MnP-type NiSi [Pnma] was studied in RPBE, where its average DOS within approximately ±0.2 eV of the Fermi level equals 0.262 states/eV per atom. Within PBEsol, a slab cut parallel to the (010) plane of platinum silicide (about 7 Å thick, with Pd for the outermost Pt) is found to have an average DOS within approximately ±0.2 eV of the Fermi level of 0.388 states/eV per atom.